formula; case; functional; max. Hirshfeld spin population per carbonyl ligand; Hirshfeld spin population on the dimethyl sulfide ligand
gaseous Mo(CO)5(SMe2)⁺; doublet, cation of: pentacarbonyl(dimethyl sulfide)molybdenum; ωB97X-D3(BJ); 0.11; 0.08